Within DFT-HSE06, Sc₅Fe(100) surface [C2/m] (10.2 Å thin film) is found to have a theoretical electronic band gap of 0.00 eV.